Computed values

[one-shot HSE06 on r2SCAN+rVV10 orbitals and geometries] freestanding (001)-oriented Hf0.5Zr0.5O2 thin film 6 cation layers thick, cut from the ferroelectric orthorhombic Pca2_1 phase, polar axis c, Hf and Zr in alternate planes, with 1 H2O taken up on each face per 26 Å² cell, faces named by its polarization as cut (remark: the same calculation in r2SCAN+rVV10 missed its lab check; the film left that phase as it relaxed, and what it became depends on the search; rough, as the bare film leaves this phase): ΔE_ads per H2O vs. the bare slab (exothermic if negative) = -1.576 eV
[PBEsol on r2SCAN+rVV10 geometries] a free-standing (011) film of 8 cation layers cut from polar orthorhombic (Pca21) HfO2, polar axis c, with 1 × (O replaced by 2 F) on each face per 37 Å² cell (remark: not checked against measurements; includes the effect of the field from its faces' net charge; it may have no barrier to the lower form; rough, as the bare film leaves this phase; only metastable): total-energy change per oxygen atom of the bare film replaced by 2 F, with uptake of HF and release of H2O (exothermic if negative) = -1.889 eV